{"formula": "tetragonal InGaP2", "sg": "P-4m2, #115", "case": "constrained to the InGaAs2 lattice", "xc": "DFT-PBEsol", "remark": "doubtful", "elastic stiffness c44 [GPa]": 44.19, "Poisson's ratio from the Hill-averaged bulk and shear moduli": 0.147, "aggregate compressional wave velocity VP [km/s]": 4.666, "transverse wave speed cT in a polycrystalline solid [km/s]": 3.003, "θD from elastic constants [K]": 334.1}